First-principles data

formula & symmetry & system & functional & remark & result \\
\hline
(10$\bar{1}$1) rhombohedral Pt4 Rh1 surface & R$\bar{3}$m & slab thickness = 4.8 Å & DFT (LDA) & - & electronic DOS in a window of about ±0.2 eV centered on the Fermi energy 1.791 states/eV per atom \\
Cl1 Hf3 Se9 Ti1 Zr1 & - & atomically thin sheet, dopants close together & DFT-r2SCAN & doubtful: it includes the strain energy of another functional's geometry & E$_{int}$ of the pair (< 0 for attraction) 0.136 eV \\
rhombohedral Bi1 Sb1 Se1 Te2 & R$\bar{3}$m & atomically thin sheet, layer count 3 & PBEsol+D3 & - & hole eff. mass (directional harmonic avg.) 0.388 m_0 \\
(010) monoclinic As1 Ga4 N1 P2 surface & Cm & slab thickness = 7.4 Å & DFT-r2SCAN & - & EA 3.9 eV \\